First-principles data

Calculations on triclinic FeTiF6 in P-1 (in the unit cell of MnTiF6) with r2SCAN meta-GGA yield a net magnetization of 0.0 μB per atom.
With TPSS, we obtain for tetragonal TiRhAl2 in I4/mmm (at 4.5 GPa) a net magnetization of 0.3 μB per atom.
With AM05, we obtain for cubic MnRhPtGa in F-43m (in the unit cell of MnRhPtAl) a net magnetization of 1.1 μB per atom.
With DFT-LDA, we obtain for tetragonal TiAu2 in I4/mmm a net magnetization of 0.0 μB per atom.